DFT results

GFN1-xTB (tight binding) predicts that β-trisilicon tetranitride in P6_3/m, No. 176 (started as P63) has an energy relative to the P31c structure of -37.51 meV/atom.